{"formula": "bare Ge(100), with buckled dimers (p(2×2))", "case": "C atom (in CH3; bonded to 3 H, and to Ge of the surface; one of 2 alike) of the adsorbed product of the step AlMe2* → AlMe* + Me* (earlier: AlMe3 monomer dissociates at its bond to Me), coverage 0.78 per nm²", "xc": "r2SCAN+rVV10", "remark": "the product may have lower forms", "d_C-H [angstrom]": 1.09, "adsorbate–surface C–Ge bond length [angstrom]": 1.97, "vertical distance above the highest heavy atom of the adsorbate-free surface [angstrom]": 1.4}